1. CsKC₄Bi₃Se in Pm, No. 6: r2SCAN+rVV10 cell volume per atom 29.1 Å³/atom
2. Cu₂ScInO₄ in P-3m1, No. 164: DFT-HSE06 cell volume per atom 13.2 Å³/atom
3. Co₂IrPd₄ in Amm2, No. 38: DFT-r2SCAN cell volume per atom 13.8 Å³/atom
4. TiF₄ in I4/mmm, No. 139, spin polarisation off: r2SCAN+rVV10 theoretical minimum direct band gap 3.48 eV
5. YHf2Re6 in I41/amd, (116) surface: DFT-r2SCAN work function φ 4.03 eV
6. Be₂TiO₄ in R-3, No. 148: DFT-r2SCAN cell volume per atom 9.8 Å³/atom
7. Y3Nb2CTe3 in P4/mmm: r2SCAN+rVV10 theoretical density 6.80 g/cm^3, E_hull (compound itself excluded from the hull) 336 meV atom⁻¹, cohesion energy 5.54 eV per atom, N(E_F) 0.49 per eV per atom
8. Ba₄Mg₃Al₄O₁₂ in I4/mmm, No. 139: DFT-r2SCAN cell volume per atom 20.7 Å³/atom